{"formula": "β-Si3N4", "sg": "P63/m", "case": "Mn on Si's site, net spin 4 μB at charge -1 and 5 μB at charge -2", "xc": "HISS", "remark": "such values missed their lab check", "ΔE_rel at q = -1, initial geometry q = -2 [eV]": 0.89, "Huang–Rhys S of the final charge state -1 after a vertical transition at the geometry of charge state -2": 11, "effective phonon energy at charge -1, -1/-2 configuration coordinate [meV]": 75, "ΔE_rel at q = -2, initial geometry q = -1 [eV]": 0.91, "Huang–Rhys S of the final charge state -2 after a vertical transition at the geometry of charge state -1": 12, "effective phonon energy at charge -2, -1/-2 configuration coordinate [meV]": 70}
{"formula": "Si-I", "case": "copper at a substitutional site (Cu_Si), μ_tot(q = -1) = 0 μB, μ_tot(q = -2) = 1 μB", "xc": "HSE06 hybrid DFT", "remark": "the spin is unsure; such values missed their lab check", "ΔE_rel at q = -1, initial geometry q = -2 [eV]": 0.11, "Huang–Rhys S of the final charge state -1 after a vertical transition at the geometry of charge state -2": 4.9, "effective phonon energy at charge -1, -1/-2 configuration coordinate [meV]": 22, "ΔE_rel at q = -2, initial geometry q = -1 [eV]": 0.11, "Huang–Rhys S of the final charge state -2 after a vertical transition at the geometry of charge state -1": 5.0, "effective phonon energy at charge -2, -1/-2 configuration coordinate [meV]": 21}
{"formula": "α-quartz SiO2", "sg": "P3_221, No. 154", "case": "tin atom occupying a silicon lattice site complexed with a magnesium atom occupying a silicon lattice site (Sn_Si–Mg_Si), total magnetic moment 1 μB for q = -1 and 0 μB for q = -2, metastable configuration at q = -2", "xc": "HSE06 hybrid DFT", "remark": "such values missed their lab check", "ΔE_rel at q = -1, initial geometry q = -2 [eV]": 1.17, "Huang–Rhys S of the final charge state -1 after a vertical transition at the geometry of charge state -2": 40, "effective phonon energy at charge -1, -1/-2 configuration coordinate [meV]": 22, "ΔE_rel at q = -2, initial geometry q = -1 [eV]": 1.66, "Huang–Rhys S of the final charge state -2 after a vertical transition at the geometry of charge state -1": 63, "effective phonon energy at charge -2, -1/-2 configuration coordinate [meV]": 22}
{"formula": "monoclinic HfO2", "sg": "P2_1/c, No. 14", "case": "oxygen-site vacancy complexed with a niobium atom occupying a hafnium lattice site (V_O–Nb_Hf), 4-fold Hf-coordinated O site, mean distance 2.20 Å, total magnetic moment 1 μB for q = 0 and 2 μB for q = -1", "xc": "DD-r2SCAN", "remark": "such values missed their lab check", "ΔE_rel at q = 0, initial geometry q = -1 [eV]": 0.84, "Huang–Rhys S of the final charge state 0 after a vertical transition at the geometry of charge state -1": 16, "effective phonon energy at charge 0, 0/-1 configuration coordinate [meV]": 44, "ΔE_rel at q = -1, initial geometry q = 0 [eV]": 0.81, "Huang–Rhys S of the final charge state -1 after a vertical transition at the geometry of charge state 0": 16, "effective phonon energy at charge -1, 0/-1 configuration coordinate [meV]": 42}